| Formula | Symmetry | Method | Remark | Highest zone-center phonon frequency [cm-1] |
|---|---|---|---|---|
| SiGe$_2$ | P-3m1 | DFT-PBEsol | without LO-TO splitting | 462 |